HSE predicts that Cu4GeSi7Sr4 [Cm, no. 8] (remark: doubtful: it includes the strain energy of another functional's geometry) has an alloy formation enthalpy from the Cmcm parent compounds SrCuSi2 and SrCuGe2 of 1.773 meV per atom.